{"compound": "CaIrNiSi2", "space_group": "I-4m2", "method": "vdW-DF2", "single-crystal elastic constant C33 [GPa]": 164.1, "single-crystal elastic constant C44 [GPa]": 62.11, "Poisson's ratio νH in the Hill approximation": 0.314, "polycrystalline longitudinal sound velocity [km/s]": 4.869, "polycrystalline shear wave velocity [km/s]": 2.535, "θD from elastic constants [K]": 325.9}
{"compound": "Au2Ag3In", "space_group": "P-6m2", "method": "PBEsol", "single-crystal elastic constant C33 [GPa]": 165.1, "single-crystal elastic constant C44 [GPa]": 32.24, "orientationally averaged unscreened plasma frequency [eV]": 7.422, "unscreened plasma energy in the basal plane [eV]": 7.365, "c-axis unscreened plasma energy [eV]": 7.535, "directionally averaged resistivity–mean free path product [10⁻¹⁶ Ω m²]": 11.10}
{"compound": "LaNiGe", "space_group": "I4_1md", "method": "PBEsol", "single-crystal elastic constant C33 [GPa]": 152.1, "single-crystal elastic constant C44 [GPa]": 27.51, "orientationally averaged unscreened plasma frequency [eV]": 2.652, "unscreened plasma energy in the basal plane [eV]": 2.879, "c-axis unscreened plasma energy [eV]": 2.125, "directionally averaged resistivity–mean free path product [10⁻¹⁶ Ω m²]": 22.73}
{"compound": "LiAlSiSe4", "space_group": "I-4", "method": "HSE12", "single-crystal elastic constant C33 [GPa]": 48.12, "single-crystal elastic constant C44 [GPa]": 30.89, "Poisson's ratio νH in the Hill approximation": 0.241, "polycrystalline longitudinal sound velocity [km/s]": 3.865, "polycrystalline shear wave velocity [km/s]": 2.258, "θD from elastic constants [K]": 258.0}